r2SCAN+U+rVV10 run on NiPNO5 [Pmn21] finished: largest spin moment within a sphere = 1.66 μB, best other order less best altermagnet = -0.7 meV per magnetic atom